Formula  Symmetry  System  Theory  Remark  Result
bare NiAl(110)  -  ordered monolayer of the carboxylic acid C12H24O2 (R-COOH → RCOO* + ½ H2, R = undecyl), 3.46 molecules per nm², 2 per cell  rev-vdW-DF2  not checked against measurements  reaction energy per molecule (from the uncoated surface and the gas, negative if favourable) -2.29 eV; reaction energy per area (from the uncoated surface and the gas, negative if favourable) -7.9 eV/nm²; work function of the uncoated surface 4.89 eV
a-GaZnO (Ga:Zn = 5:1)  -  Zn atom (bonded to 4 O; 2.76 Å from the defect) at two interstitial H from a split H2 (charge 0; as one H on metal and a hydroxyl; the metals nearest to either H are Ga at 1.6 Å, Ga at 2.4 Å, Ga at 2.5 Å, Zn at 2.8 Å and Ga at 3.0 Å)  DFT-r2SCAN  such values missed their lab check; a learned potential made the glass; the sign means little, as η is near 1  quadrupole coupling C_Q of ⁶⁷Zn -12.6 MHz; field-gradient asymmetry η 0.97
a-InGaO (In:Ga = 1:5)  -  In atom (bonded to 4 O; to 5 O without the defect; 3.70 Å from the defect) at an O vacancy with two H 4.0 and 5.8 Å away (charge +2; as one H on metal and a hydroxyl; the missing O was bonded to 3 Ga; the metals nearest to the vacant site are Ga at 2.1 Å, Ga at 2.2 Å, Ga at 2.6 Å, Ga at 2.8 Å and Ga at 3.0 Å)  HSE06 on r²SCAN geometries  such values missed their lab check, which had only other elements; a learned potential made the glass; includes a lasting rearrangement of the glass  quadrupole coupling C_Q of ¹¹⁵In 204 MHz
amorphous In-Ga oxide (In:Ga = 1:1)  -  Ga atom (with a share of the trapped electrons; neighbours O at 1.87, 1.97 and 2.04 Å; nearest metal Ga at 2.54 Å; 3.99 Å from the defect) at an O vacancy holding one H (charge -1; as H on metal; the missing O was bonded to 2 In and 2 Ga; nearest metals Ga at 1.9 Å, In at 2.1 Å, In at 2.2 Å, Ga at 2.3 Å and Ga at 3.6 Å)  DFT-r2SCAN  not checked against measurements; a learned potential made the glass; metals trap two of the electrons, and in HSE06 such forms are almost never as stable as charge +1; without the cell's charged background, about 0.2 eV higher per unit of positive charge; with the core hole its sign may differ  initial-state Ga 1s binding-energy shift (relative to its element's mean in the defect-free film) -0.01 eV; initial-state Ga 1s binding-energy shift (relative to the same atom without the defect) -0.37 eV
cubic Y2O3  Ia-3  Si on Y's site, charge +2, spin 1/2, on the Y site with 6 O at a mean 2.28 Å, about C1 symmetry, nucleus: O with 3 Y at 2.23 to 2.34 Å, with the most spin  DFT-HSE06  -  principal ¹⁷O hyperfine value (smallest in size) 78.5 MHz; principal ¹⁷O hyperfine value (middle in size) 80.0 MHz; principal ¹⁷O hyperfine value (largest in size) -289 MHz; core-polarization part of the isotropic ¹⁷O hyperfine coupling 105 MHz
clean (0001) surface of ruthenium  -  gain peak (mostly the antisymmetric deformation of CH3 bonded to N; the 3rd highest in wavenumber of 3 such) in the infrared difference spectrum (after less before, reacting groups only, field normal to the surface, 20 cm-1 line width) of the step Hf(NMe2)4 → Hf(NMe2)3* + NMe2*, A_cell = 1.0 nm²  r²SCAN+rVV10  not checked against measurements; the product may have lower forms  infrared intensity gained (per cell, as that of one line of the same height) 1.6 km/mol
aqueous [CrBr(H2O)5]²⁺  -  octahedral, quartet  B3LYP-D4/C-PCM with no outer waters  -  O-H bond length of the most positive H 0.975 Å; zero-point energy 336.0 kJ/mol; coordination number of Cr 6
a-GaZnO (Ga:Zn = 1:5)  -  O atom (neighbours Zn at 1.96 Å (which has 4 O), Zn at 1.99 Å (3 O), Zn at 2.06 Å (4 O), Zn at 2.10 Å (5 O); 2.49 Å from the defect) at an O vacancy (charge 0; the missing O was bonded to 1 Ga and 2 Zn; nearest metals Zn at 1.6 Å, Zn at 1.6 Å, Ga at 1.6 Å, Zn at 3.2 Å and Zn at 3.4 Å), 1 eV line broadening, absolute energy scale set by the measured peak of ZnO  r²SCAN with half a core hole  such values missed their lab check; a learned potential made the glass  onset of the O K-edge absorption (where the cross-section reaches 0.25 Mb) 530.86 eV; centroid of the O K-edge absorption (over 528 to 548 eV) 538.78 eV; peak energy of the O K-edge absorption (1st of 3 peaks) 534.6 eV; peak energy of the O K-edge absorption (2nd of 3 peaks) 540.2 eV; peak energy of the O K-edge absorption (3rd of 3 peaks) 542.9 eV
near-interface H_i at the GaAs(110)/HfO2 interface  -  0.2 Å into the GaAs from interface 2, the lower (110) face of GaAs against HfO2, bonded to 1 O at charge +1, bonded to 2 Hf at charge -1  DFT-HSE06  one site in one model; its depth differs with its charge; this method missed its lab check  effective correlation energy U (charge 0) -1.70 eV
elementary step CH2* → CH* + H* on the Al/Cu-terminated η2-CuAl(001) surface, with cell axes ordered b < c < a  -  -  harmonic transition-state theory on RPBE//rev-vdW-DF2  -  log10 of the forward rate constant in s⁻¹ (200 °C) -4.0; log10 of the forward rate constant in s⁻¹ (300 °C) -1.0; log10 of the forward rate constant in s⁻¹ (400 °C) 1.2; log10 of the backward rate constant in s⁻¹ (300 °C, per site at unit coverages) 3.0
β-Si3N4(0001) surface terminated with 6.0 NH2 and 6.0 NH per nm²  -  band of the twist of NH2 bonded to Hf and Si (the highest in wavenumber of 3 such; one mode per cell) at the reacting site after the step N-H* + HfBr4 → N-HfBr3* + HBr, A_cell = 1.5 nm²  DFT-PBEsol  not checked against measurements; the product may have lower forms; rough, from few k-points  infrared intensity (per cell, summed over both in-plane directions) 73 km/mol
zinc- and titanium-codoped wurtzite GaN, with 8.33% and 8.33% of cation sites occupied, respectively  -  uniform switching path through layered-hexagonal, (0001) film, ε_biax = -2%, one quasirandom Ga40Zn4Ti4N48 cell  DFT-PBEsol  the same calculation in r2SCAN+rVV10 missed its lab check; real films switch at far lower fields  intrinsic coercive field from the path's steepest slope (forward) 43.4 MV/cm; intrinsic coercive field from the path's steepest slope (backward) 42.2 MV/cm